Simulation summary

β-gallium sesquioxide, Be(Ga)–Hf(Ga) center, charge +1, spin 1/2, on the Ga site with 4 O at a mean 1.84 Å and the Ga site with 6 O at a mean 2.00 Å, about C1 symmetry, nucleus: Ga with 4 O at 1.83 to 1.88 Å, 3.35 Å from the atom with the most spin / hybrid DFT (HSE06) (remark: the isotropic part lacks core polarization) / principal value of A(⁶⁹Ga) closest to zero: -2.42 MHz / intermediate-magnitude principal value of the ⁶⁹Ga hyperfine tensor: -3.57 MHz / largest-magnitude principal value of the ⁶⁹Ga hyperfine tensor: -3.77 MHz
wurtzite gallium mononitride, Mn(Ga)–Va(Ga) center, charge 0, spin 5/2, about Cs symmetry, nucleus: Ga with 4 N at 1.93 to 1.95 Å, 3.16 Å from the atom with the most spin, mean of 2 alike / hybrid DFT (HSE06) (remark: may be spin-contaminated; the isotropic part lacks core polarization) / principal value of A(⁶⁹Ga) closest to zero: 26.8 MHz / intermediate-magnitude principal value of the ⁶⁹Ga hyperfine tensor: 27.0 MHz / largest-magnitude principal value of the ⁶⁹Ga hyperfine tensor: 30.9 MHz